reaction Ir(cod)(Cp)* → Ir(cyclo[CCHCHCHCH])(cod)* + H* on Ir(111) precovered with 5.6 CO per nm², 1.61 nm² cell, cod: 1,5-cyclooctadiene by optB88-vdW//rev-vdW-DF2 (remark: the same calculation in rev-vdW-DF2 missed its lab check on clean surfaces' barriers; the barrier may be too low, as DFT didn't follow the whole path) => activation barrier relative to the adsorbed reactant 0.02 eV, transition-state destabilisation relative to the clean surface, both energies referenced to the gas (positive = less stable) -0.02 eV
the reaction Rh(acac)(CO)2* → Rh(acac)(CO)* + CO* on Rh(211) precovered with 7.3 CO per nm², 1.78 nm² cell, acac: acetylacetonate by rev-vdW-DF2 (remark: this method missed its lab check on clean surfaces' barriers) => activation barrier relative to the adsorbed reactant 0.17 eV, transition-state level on the energy profile, with the gas-phase reactant as zero -2.18 eV
dissociation of Ta(CH<sub>3</sub>)<sub>3</sub>Cl<sub>2</sub>* into Ta(CH<sub>2</sub>)(CH<sub>3</sub>)<sub>2</sub>Cl<sub>2</sub>* and H* on the Si-terminated TaSi<sub>2</sub>(10-12) surface precovered with 11.8 Si atoms/nm², surface cell area 1.53 nm² by optB88-vdW//rev-vdW-DF2 (remark: the same calculation in rev-vdW-DF2 missed its lab check on clean surfaces' barriers; the surface itself rearranges; only an estimate, as no saddle converged) => activation barrier relative to the adsorbed reactant 1.52 eV, transition-state level on the energy profile, with the gas-phase reactant as zero 0.64 eV, transition-state destabilisation relative to the clean surface, both energies referenced to the gas (positive = less stable) 1.20 eV
*SiCl<sub>3</sub>CH<sub>3</sub> decomposition to *CH<sub>3</sub> + *SiCl<sub>3</sub> over the Ni/Si-terminated (010) facet of NiSi (lattice constants b < a < c) by optB88-vdW//rev-vdW-DF2 (remark: the same calculation in rev-vdW-DF2 missed its lab check; a lower path, on which other bonds change too, may exist; only an estimate, as no saddle converged) => activation barrier relative to the adsorbed reactant 1.70 eV, transition-state level on the energy profile, with the gas-phase reactant as zero 1.17 eV